* hydroxyl-covered monoclinic HfO2(-111) with OH densities of 2.3 nm⁻² (terminal) and 2.3 nm⁻² (bridging), Hf atom (in Cl3Hf; bonded to 3 Cl, and to 3 O of the surface) of the adsorbed product of the step O-H* + HfCl4 → O-HfCl3* + HCl, at a coverage of 0.76/nm²: PBEsol ΔSCF on r2SCAN+rVV10 geometries (remark: its lab check passed, but had no case like this; the product may have lower forms; less sure for a transition metal in a compound) Hf 4f7/2 core-level shift with respect to the substrate line 0.58 eV